Simulation summary

We ran HSE06 (partly with r2SCAN force constants) + T-matrix and Boltzmann transport on Y_Ga in wurtzite GaN (uncharged defects at 1E20/cm3, 300 K, relaxation-time approx.) (remark: the same calculation in r2SCAN missed its lab check; from a small supercell, whose images affect the defect strongly) and found that its frequency at which the cumulative κ_L reaches 50% of its total is 2.3 THz and its cutoff phonon mean free path for 50% accumulation of κ_lat is 370 nm. We ran DFT (PBEsol) on polar orthorhombic (Pca21) HfO2 with uncompensated vacancies on 1.56% of the O sites ((111) film at 0% biaxial strain, Hf32O63 cell, uniform polarization reversal with the polar and spacer layers swapping roles) (remark: the same calculation in r2SCAN+rVV10 missed its lab check; another path to the same state is lower; real films switch at far lower fields) and found that its intrinsic coercive field for forward switching, from the steepest slope of the energy path is 16.8 MV/cm and its intrinsic coercive field from max. dE/dP along the path, backward switching is 14.8 MV/cm. We ran r2SCAN meta-GGA on an O atom (bonded to 2 Ga and 1 Zn; 3.25 Å from the defect) at interstitial H (charge +1; as a hydroxyl; nearest metals In at 2.6 Å, In at 2.6 Å, In at 3.0 Å, Ga at 3.2 Å and In at 3.8 Å) in amorphous In-Ga-Zn-O (In:Ga:Zn = 3:1:1) (remark: not checked against measurements; a learned potential made the glass; without the cell's charged background, about 0.2 eV higher per unit of positive charge; with the core hole its sign may differ) and found that its initial-state O 1s binding energy relative to the average for oxygen in the defect-free film is 0.24 eV and its initial-state O 1s core-level binding energy shift relative to the same atom in the defect-free structure is -0.05 eV. When an extra Y atom in amorphous SiO2 (charge 0, mean over cells' lowest sites) is calculated with HSE06 on r2SCAN geometries (remark: not checked against measurements; a learned potential made the glass), the solution energy (atomic Y reference) is -3.56 eV.